| Formula | Space group | Case | observed | Theory | Remark | Result |
|---|---|---|---|---|---|---|
| B3 TiN | - | - | TiN (phase not stated): band gap 0 eV (metallic, no gap) | hybrid DFT (HSE06) | - | calculated Eg 0.00 eV |
| NdCsO2 | R-3m, no. 166 | pressure: 8 GPa | - | DFT (r2SCAN) | - | highest spin magnetic moment among all atomic sites 2.896 μB |
| InTi2N | P63/mmc, no. 194 | - | band gap 0 eV (Cr2AlC type, a metal, no gap) | DFT (r2SCAN) | - | calculated Eg 0.00 eV |
| GaHf2C | R-3m, no. 166 | - | - | DFT (PBEsol) | - | calculated Eg 0.00 eV |
| B8 AlAs | - | - | AlAs (F-43m): band gap 2.16 eV (approximate) | hybrid DFT (HSE06) | - | calculated Eg 0.00 eV |
| YAg2RbCl6 | R-3, no. 148 | same cell size and shape as KAg2YCl6 | - | DFT (LDA) | - | calculated minimum direct band gap 2.983 eV |
| PbSn2Ca3Se6 | C2/m, no. 12 | - | - | DFT (LDA) | - | average volume per atom 25.9 Å³ per atom |
| Al5GaPAs5 | P3m1, no. 156 | (0001) biaxial strain, ε∥ = +2.4%, ε⊥ = 0 | - | DFT (r2SCAN) | - | static dielectric constant ε0 11.0 |
| In2Cu6N | Fm-3m, no. 225 | - | - | HISS | doubtful | DOS near EF (about ±0.2 eV) 0.338 states/eV per atom |
| PtPdAgGa | P4mm | on the lattice of PtPdAgAl | - | M06-SX | - | calculated Eg 0.00 eV |
| In2Au2MgNa | P-3m1, no. 164 | - | - | r²SCAN+SOC | - | average volume per atom 20.8 Å³ per atom |
| In5PSb4 | Imm2, no. 44 | - | - | MS-PBEl | doubtful: it includes the strain energy of another functional's geometry | formation enthalpy -0.11 eV atom⁻¹ |
| SnHgAg2S2Se2 | C2, no. 5 | - | - | rev-vdW-DF2 | doubtful: the gap is so narrow that the bands may be crossed or inverted | calculated Eg 0.03 eV |
| Cs2SiCl5I | I4mm, no. 107 | - | - | hybrid DFT (HSE06) | - | calculated Eg 3.42 eV |
| SiS | Cmc21, no. 36 | - | SiS (phase not stated): density 1.853 g/cm³ (288 K) | rVV10 | - | unit cell dimension a 3.356 Å; lattice parameter b 13.45 Å; lattice parameter c 3.974 Å; density 2.227 g/cc; mean nearest-neighbour distance 2.180 Å; average distance between Si and its 4 nearest neighbours 2.282 Å |
| ScTi2PtN | I4/mcm | - | - | hybrid DFT (HSE06) | doubtful: the average over energy may be far from the value at the Fermi level itself, and can even change the other way | DOS near EF (about ±0.2 eV) 0.216 states/eV per atom |
| PtLa2 | I4/mcm, no. 140 | same cell size and shape as La2Ni | - | MS0 | - | DOS near EF (about ±0.2 eV) 0.971 states/eV per atom |
| Heusler AlCu2Ti | - | -1% (110) biaxial strain | - | EAM (force field) | - | lowest Γ-point phonon frequency excluding acoustic modes (imaginary reported as negative) 151.8 cm^-1 |
| AuSiAs | R3m | +3% uniaxial strain along [11-20] | - | r²SCAN+SOC | - | average volume per atom 23.0 Å³ per atom |
| AlBAs2 | P-4m2, no. 115 | uniaxial strain ∥ [001]: +1.6% | - | DFT (r2SCAN) | - | strain energy 2.385 meV atom⁻¹; σ (uniaxial, tension positive) 2.666 GPa |
| ZnCdMg2S4 | P-4m2, no. 115 | - | - | hybrid DFT (HSE06) | - | calculated Eg 3.41 eV |
| Si3Ge7 | R3m, no. 160 | -2% (0001) biaxial strain | - | GAM | - | strain energy 11.19 meV atom⁻¹; mean in-plane stress (negative in compression) -3.683 GPa |
| Sr2Sb5As | Cm, no. 8 | - | - | DFT (PBEsol) | - | bulk modulus B0 36 GPa |
| Pd2Mg3Sr | P6/mmm, no. 191 | - | - | PET-OMat-S (machine-learned potential) | - | stiffness matrix element C44 32.41 GPa; VRH Poisson's ratio 0.286; aggregate compressional wave velocity VP 4.294 km/s; transverse acoustic velocity vT in polycrystalline form 2.352 km/s; θD from elastic constants 276.8 K |
| lonsdaleite-type Sn | - | -0.5% (0001) biaxial strain | - | vdW-DF2 | - | DOS near EF (about ±0.2 eV) 0.114 states/eV per atom; strain energy 0.429 meV atom⁻¹; mean in-plane stress (negative in compression) -0.348 GPa |
| Zn3La3SiGe2 | R32, no. 155 | - | - | HSEsol | - | average volume per atom 22.4 Å³ per atom |
| CdCuSi | F-43m | - | - | SevenNet-l3i5 (machine-learned potential) | without LO-TO splitting | highest optical phonon frequency at Γ 238 cm^-1 |
| Sr2PBr | I41/amd, no. 141 | - | - | hybrid DFT (HSE06) | - | calculated Eg 2.00 eV |
| TaPt | Pmma | - | - | hybrid DFT (HSE06) | - | formation enthalpy -0.74 eV atom⁻¹ |
| TaNbAsN | Pmm2 | - | - | DFT (r2SCAN) | without LO-TO splitting | highest optical phonon frequency at Γ 515 cm^-1 |
| NICl | P-1, no. 2 | - | - | HSE06+D3(BJ) | - | average volume per atom 31.0 Å³ per atom |
| AlHfNbO6 | P-31c | - | - | DD-RSH-CAM | - | calculated Eg 4.93 eV |